First-principles data

| formula | symmetry | functional | result |
|---|---|---|---|
| Ga6Fe6Hf | Immm | r²SCAN | elongation of the equilibrium shape 1.006; flatness of the equilibrium shape 1.02; share of the equilibrium shape on its main form of face 21 %; mean surface energy of the equilibrium shape 1.86 J/m²; formation energy of a 5 nm particle -0.045 eV per atom; sphericity of the equilibrium shape 0.96 |
| C54-TiSi2 | - | r²SCAN | elongation of the equilibrium shape 1.08; flatness of the equilibrium shape 1.17; share of the equilibrium shape on its main form of face 57 %; mean surface energy of the equilibrium shape 1.755 J/m²; formation energy of a 5 nm particle -0.329 eV per atom; sphericity of the equilibrium shape 0.94 |
| Sc5Hf3N8 | R-3m | r²SCAN | elongation of the equilibrium shape 1; flatness of the equilibrium shape 1; share of the equilibrium shape on its main form of face 100 %; mean surface energy of the equilibrium shape 1.56 J/m²; formation energy of a 5 nm particle -1.987 eV per atom; sphericity of the equilibrium shape 0.81 |
| HgEu2Li | P4/mmm | r²SCAN+rVV10 | elongation of the equilibrium shape 1; flatness of the equilibrium shape 1.24; share of the equilibrium shape on its main form of face 20 %; mean surface energy of the equilibrium shape 0.696 J/m²; formation energy of a 5 nm particle -0.156 eV per atom; sphericity of the equilibrium shape 0.95 |
| NaAsS2 | P21/c | r²SCAN+rVV10 | elongation of the equilibrium shape 1.72; flatness of the equilibrium shape 1.032; share of the equilibrium shape on its main form of face 32 %; mean surface energy of the equilibrium shape 0.29 J/m²; formation energy of a 5 nm particle -0.659 eV per atom; sphericity of the equilibrium shape 0.84 |
| Ru3Zr3SiP2 | P-62m | r²SCAN | elongation of the equilibrium shape 1; flatness of the equilibrium shape 1.04; mean surface energy of the equilibrium shape 1.948 J/m²; formation energy of a 5 nm particle -0.943 eV per atom; sphericity of the equilibrium shape 0.92 |
| Sn7Zr10 | P-31m | r²SCAN+rVV10 | elongation of the equilibrium shape 1; flatness of the equilibrium shape 1.03; share of the equilibrium shape on its main form of face 23 %; mean surface energy of the equilibrium shape 1.73 J/m²; formation energy of a 5 nm particle -0.376 eV per atom; sphericity of the equilibrium shape 0.97 |
| Bi3Sr5 | P63/mcm | r²SCAN+rVV10 | elongation of the equilibrium shape 1; flatness of the equilibrium shape 1.17; share of the equilibrium shape on its main form of face 28 %; mean surface energy of the equilibrium shape 0.667 J/m²; formation energy of a 5 nm particle -0.899 eV per atom; sphericity of the equilibrium shape 0.96 |
| Fe5Ni6Si | C2/m | r²SCAN | elongation of the equilibrium shape 1; flatness of the equilibrium shape 1.04; share of the equilibrium shape on its main form of face 30 %; mean surface energy of the equilibrium shape 2.20 J/m²; formation energy of a 5 nm particle 0.030 eV per atom; sphericity of the equilibrium shape 0.93 |
| Ir4Ru5 | I4/mmm | r²SCAN | elongation of the equilibrium shape 1.03; flatness of the equilibrium shape 1; mean surface energy of the equilibrium shape 2.81 J/m²; formation energy of a 5 nm particle 0.305 eV per atom; sphericity of the equilibrium shape 0.92 |
| MgSc2 | Cmcm | r²SCAN+rVV10 | elongation of the equilibrium shape 1.03; flatness of the equilibrium shape 1.164; share of the equilibrium shape on its main form of face 38 %; mean surface energy of the equilibrium shape 1.21 J/m²; formation energy of a 5 nm particle 0.209 eV per atom; sphericity of the equilibrium shape 0.94 |
| TiScP | P4/nmm | r²SCAN | elongation of the equilibrium shape 1; flatness of the equilibrium shape 1.19; share of the equilibrium shape on its main form of face 43 %; mean surface energy of the equilibrium shape 1.58 J/m²; formation energy of a 5 nm particle -1.031 eV per atom; sphericity of the equilibrium shape 0.92 |